First-principles data

Calculations on the Na-N pair (NaZn–NO) in wurtzite ZnO (P63mc) (charge -1, spin 1/2, about C3v symmetry, nucleus: Zn with 4 O at 1.97 to 2.00 Å, 2.89 Å from the atom with the most spin) with PBEsol on HSE06 geometries (remark: the isotropic part lacks core polarization) yield an isotropic hyperfine coupling constant of ⁶⁷Zn of -3.73 MHz and a ⁶⁷Zn anisotropic hyperfine constant b (A∥ = a + 2b) of 0.46 MHz.